Calculated properties

AuPbBi (P3m1), +2% biaxial strain in the (0001) plane | GGA-PBEsol (remark: doubtful) | strain-induced change in total energy 1.786 meV atom⁻¹
ordered Zr$_{0.75}$Ti$_{0.25}$Sb (P$\bar{6}$m2), P$\bar{6}$m2 atomic arrangement with 0% mixed pairs | MACE-MPA-0 (machine-learned potential) | relative energy vs. P3m1 ordering 2.004 meV atom⁻¹